Computed values

* hydroxylated monoclinic HfO2(-111), with 2.3 terminal OH and 2.3 bridging OH per nm², S atom (bonded to H and C, and to Hf of the surface; donating an H bond to O) of intact adsorbed MeSH, coverage 0.76 per nm²: r2SCAN ΔSCF on r2SCAN+rVV10 geometries (remark: not checked against measurements) core-level S 2p3/2 binding-energy shift (relative to S bonded to H and C in gaseous MeSH) -1.05 eV, initial-state part of the S 2p3/2 shift (relative to S bonded to H and C in gaseous MeSH) 0.67 eV, final-state (screening) part of the S 2p3/2 shift (relative to S bonded to H and C in gaseous MeSH) -1.72 eV
* clean Ru(0001), S atom (in F3S; bonded to 3 F, and to Ru of the surface) of reacted SF6 (split into F3S (on Ru) and 3 × F (on Ru)), surface coverage 0.99 nm⁻²: RPBE ΔSCF on r2SCAN+rVV10 geometries (remark: not checked against measurements; other products may be lower) shift in S 2p3/2 core ionisation energy (binding energy plus adsorbate-free surface work function) relative to sulfur attached to 6 F in SF6 gas -7.70 eV